Computed values

Compound, System, Theory, Remark, Mixing energy relative to isostructural Hf3ZrSe8 and ZrSn3Se8 sheets [meV atom⁻¹]
Sn2ZrHfSe8, two-dimensional crystal, MACE-MPA-0 (machine-learned potential), doubtful: the cell and its end members may not have kept one structure, 19.22
SnZrHf2Se8, two-dimensional crystal, HSE06, doubtful: it includes the strain energy of another functional's geometry, 25.85